Computed values

At the HSE level, phosphorus substituting for oxygen in InGaZnO4 [#10] (Ga and Zn ordered in rows, charge +2, spin 1/2, on the O site with 2 Ga and 2 Zn at a mean 2.03 Å, about C1 symmetry, nucleus: In with 6 O at 2.06 to 2.38 Å, 3.06 Å from the atom with the most spin) (remark: this charge is never the stable one) shows a quadrupole coupling eQVzz/h of ¹¹⁵In of 211 MHz, a field-gradient asymmetry η of 0.86, a net spin on the atom (in its Voronoi cell) of 0.006 electrons, a net s spin on the atom (in its PAW sphere) of 0.003 electrons, a net p spin on the atom (in its PAW sphere) of 0.003 electrons and a net d spin on the atom (in its PAW sphere) of 0.003 electrons.
According to r2SCAN on HSE06 geometries, zinc substituting for indium in c-In2O3 (charge 0, spin 1/2, on the In site with 6 O at a mean 2.19 Å, about C2 symmetry, nucleus: In with 6 O at 2.17 to 2.22 Å, 2.22 Å from the atom with the most spin, mean of 2 alike) (remark: a lower, rearranged state exists) has a quadrupole coupling eQVzz/h of ¹¹⁵In of 142 MHz and a net spin on the atom (in its Voronoi cell) of -0.003 electrons.